GaAl7N8 (space group Cm), point defect Nb_Ga, an ordered alloy, with the pure elements as reservoirs by r2SCAN with HSE06 band edges (remark: not checked against measurements) → E_form (EF at midgap) 0.92 eV, most stable charge state with the Fermi level at midgap 2 e
breaking of the Si-N bond by H2F3⁻(aq) in SiN_x modeled as the cluster Si(NH2)(OH)2-N(SiH3)2, 3 further explicit waters, etchant at 1 mol/L, associative path by LC-ωPBE-D3(BJ)/SMD//B3LYP-D4 (remark: this method missed its lab check; the change with temperature is unreliable; probably overstates the barrier, as another protonated group would leave first; ωB97M-V's Si-N barriers are far below those from measured etch rates) → log10 of the Eyring rate constant per bond (s⁻¹) at 80 °C and 1 M etchant 7.9
Sn(NMe2)4 adsorbed on fluorinated bixbyite In2O3(111), with 3.4 bridging F per nm², coverage 0.56 per nm², intact by r2SCAN+rVV10 (remark: not checked against measurements; a bond of the surface opens) → electronic adsorption energy ΔE_ads, exothermic negative -2.94 eV
aqueous [TiF2(OH)3(H2O)]⁻ + H⁺ + e⁻ → [TiF2(OH)2(H2O)2]⁻ by ωB97M-V/SMD//B3LYP-D4 with 12 explicit outer waters (remark: the method's mean absolute error on like measurements is 0.19 V) → standard reduction potential on the SHE scale -0.04 V